Simulation summary

Q: What does r²SCAN ΔSCF on r²SCAN+rVV10 geometries give for a surface Ru atom (bonded to 6 Al and 4 Ru, and to C and O of the adsorbate; 0.1 Å above the adsorbate-free surface's top heavy atom) beside intact adsorbed HCOOH on bare RuAl(110) surface (surface coverage 1.00 nm⁻²) (remark: its lab check passed, but had no case like this; at best metastable, as a reacted form is lower)?
A: The Ru 3d5/2 CLS relative to the substrate component is 0.51 eV, the Ru 3d5/2 BE shift from the substrate line (initial-state part only) is 0.49 eV and the final-state (screening) contribution to the Ru 3d5/2 binding energy shift from the substrate line is 0.02 eV.